{"compound": "a-SiO2 with OH coverage of 4.1 nm⁻²", "system": "S atom (in a molecule with no bond to the surface; bonded to 3 O and C) of intact adsorbed MeSO3H, surface coverage 0.69 nm⁻²", "method": "HSE06 ΔSCF on r²SCAN+rVV10 geometries", "remark": "its lab check passed, but had no case like this; one small patch, and a learned potential made the glass; the surface is metastable, as it has a lower form", "core-level S 2p3/2 binding energy (from the vacuum level of the adsorbate-free surface, calibrated to one measured line) [eV]": 174.50}
{"compound": "O(2×2)/Ru(0001) surface with hcp-site O at 1/4 ML coverage", "system": "S atom (in C6H5S; bonded to C, and to 2 Ru of the surface) of reacted PhSH (split into C6H5S (on O and Ru) and H (on Ru)), surface coverage 0.99 nm⁻²", "method": "RPBE ΔSCF on r²SCAN+rVV10 geometries", "remark": "its lab check passed, but had no case like this; other products may be lower", "core-level S 2p3/2 binding energy (from the Fermi level, calibrated to one measured line) [eV]": 162.23}
{"compound": "hydroxyl-covered monoclinic HfO2(-111) with OH densities of 2.3 nm⁻² (terminal) and 2.3 nm⁻² (bridging)", "system": "S atom (in CH3O3S; bonded to 3 O and C) of reacted MeSO3H (split into CH3O3S (on Hf) and H (on O)), surface coverage 0.76 nm⁻²", "method": "PBEsol ΔSCF on r²SCAN+rVV10 geometries", "remark": "its lab check passed, but had no case like this; other products may be lower", "core-level S 2p3/2 binding energy (from the vacuum level of the adsorbate-free surface, calibrated to one measured line) [eV]": 173.04}
{"compound": "adsorbate-free cubic-phase TaN(100) with structural distortion", "system": "S atom (in SH; bonded to H, and to 2 Ta of the surface) of reacted H2S (split into SH (on Ta) and H (on Ta)), surface coverage 0.65 nm⁻²", "method": "RPBE ΔSCF on r²SCAN+rVV10 geometries", "remark": "its lab check passed, but had no case like this; the thin slab distorts; the surface is metastable, as it has a lower form; the slab is probably too thin, so it may be 0.4 eV off; other products may be lower", "core-level S 2p3/2 binding energy (from the Fermi level, calibrated to one measured line) [eV]": 162.63}